Q: What does r²SCAN with spin-orbit coupling give for NiScGa$_2$S$_5$ in P3m1, No. 156?
A: The mean spin splitting at the Fermi level in r2SCAN is 68 meV.

Task: estimate the r²SCAN with spin-orbit coupling result for Zr$_3$Pd$_4$As$_4$ in Pm, No. 6.
Answer: mean spin splitting at the Fermi level in r2SCAN 17 meV